Simulation summary

With r²SCAN, we obtain for the Ge–Si complex (Ge_Al–Si_Al) in α-Al₂O₃ (C3-symmetric defect with net charge -2) an average Si–O bond length over 3 bonds to the defect Si of 1.631 Å and a net μ_spin of 0 μB.

With RPBE at r2SCAN's lattice, we obtain for Si on Hf's site next to Ta on Hf's site in monoclinic HfO2 (P21/c) (charge 0, C1 symmetry) an average Si–O bond length over 3 bonds to the defect Si of 1.703 Å.